First-principles data

We ran r2SCAN+rVV10 on the reaction Hf-O + HBr → Hf-Br + H-O of one molecule with one Hf-O bond in glassy HfSiO4 (one representative 2.11 Å bond, the attacked hafnium having 6 O neighbours and the leaving O having 1 Si and 2 Hf neighbours at 92° and 135° from the bond, pre-reaction complex) (remark: a learned potential made the glass) and found that its Hf–O distance (attacked atom to leaving atom) is 2.11 Å, its Hf···Br separation of the attacked centre and the guest molecule's Br is 3.15 Å, its distance of the transferred hydrogen atom from the molecule's bromine atom is 1.42 Å and its r(leaving O···transferred H) is 2.52 Å.
When the reaction Hf-O + NH3 → Hf-NH2 + H-O of one molecule with one Hf-O bond in glassy Hf2Si2O5N2 (transition state for one 2.02 Å Hf–O bond chosen for a low TS energy, attacked Hf bonded to 6 O, leaving O bonded to 2 Hf with a bond angle of 104°) is calculated with r2SCAN+rVV10 (remark: a learned potential made the glass; other bonds change too), the Hf–O distance (attacked atom to leaving atom) is 2.29 Å, the Hf···N separation of the attacked centre and the guest molecule's N is 2.84 Å, the distance of the transferred hydrogen atom from the molecule's nitrogen atom is 1.51 Å and the r(leaving O···transferred H) is 1.03 Å.